Simulation summary

formula; space group; functional; remark; formation enthalpy [eV atom⁻¹]; measured
wurtzite aluminum arsenide; -; WC; -; -0.45; AlAs (F-43m): formation enthalpy = -116.32 kJ/mol (298.15 K)
MgAlGaO4; Cmc21; WC; doubtful: it includes the strain energy of another functional's geometry; -2.59; -
Sr4BiAs; Cmcm; r2SCAN; -; -0.97; -
Zn2HfO4; C2/m; MACE-MPA-0 (machine-learned potential); -; -2.44; -